First-principles data

r2SCAN+rVV10 run on LiCu4B10C10N10I5 (Pm) finished: volume = 14.7 Å³/atom